First-principles data

PBEsol at r2SCAN's lattice predicts that the P_{Si}–H_{i} center in sinoite (Si2N2O) (C1 geometry, q = 0) has a H–P bond length at the defect of 1.434 angstrom.